DFT results

crystal  system  theory  remark  In 1s XPS binding energy shift (initial-state approximation) referenced to the mean of all In sites in the defect-free film [eV]  In 1s BE shift (initial state only, same atom, defective minus pristine) [eV]
non-crystalline In–Ga–Zn oxide with [In]:[Ga]:[Zn] = 4:1:1  In atom (bonded to 6 O; 3.92 Å from the defect) at an O vacancy holding one H (charge +1; as H on metal; the missing O was bonded to 2 In, 1 Ga and 1 Zn; nearest metals Ga at 1.9 Å, In at 2.3 Å, Zn at 2.5 Å, In at 2.7 Å and In at 3.9 Å)  r2SCAN  not checked against measurements; a learned potential made the glass; without the cell's charged background, about 0.2 eV higher per unit of positive charge; with the core hole its sign may differ  0.15  0.09
low-density amorphous structure of InGaZnO₄ at 4.75 grams per cubic centimetre  In atom (bonded to 5 O; 3.77 Å from the defect) at interstitial H (charge -1; as a hydroxyl; nearest metals Zn at 2.6 Å, Zn at 2.7 Å, In at 3.0 Å, Ga at 3.5 Å and In at 3.8 Å)  r2SCAN  not checked against measurements; a learned potential made the glass; the structure isn't a minimum in HSE06; metals trap two of the electrons, and in HSE06 such forms are almost never as stable as charge +1; includes a lasting rearrangement of the glass; without the cell's charged background, about 0.2 eV higher per unit of positive charge; with the core hole its sign may differ  0.24  0.40
amorphous In-Zn oxide (In:Zn = 2:1)  In atom (bonded to 5 O; 2.78 Å from the defect) at interstitial H (charge +1; as a hydroxyl; nearest metals Zn at 2.3 Å, In at 2.6 Å, In at 2.7 Å, In at 2.7 Å and In at 2.8 Å)  r2SCAN  not checked against measurements; a learned potential made the glass; the structure isn't a minimum in HSE06; without the cell's charged background, about 0.2 eV higher per unit of positive charge; with the core hole its sign may differ  0.23  0.21
amorphous indium-zinc oxide (5:1 In:Zn)  In atom (bonded to 5 O; 3.60 Å from the defect) at an O vacancy (charge +2; the missing O was bonded to 4 In; nearest metals In at 1.8 Å, In at 2.4 Å, In at 2.9 Å, In at 3.0 Å and Zn at 3.2 Å)  r2SCAN  not checked against measurements; a learned potential made the glass; without the cell's charged background, about 0.2 eV higher per unit of positive charge; with the core hole its sign may differ  -0.26  -0.08